DFT results

- Ti₃ZnCu₂Ga₆ in C2/m, monoclinic: DFT-LDA (remark: doubtful: it includes the strain energy of another functional's geometry) enthalpy of formation -0.43 eV atom⁻¹
- Cr3MnGa2 in P4mm: r²SCAN enthalpy of formation 0.13 eV atom⁻¹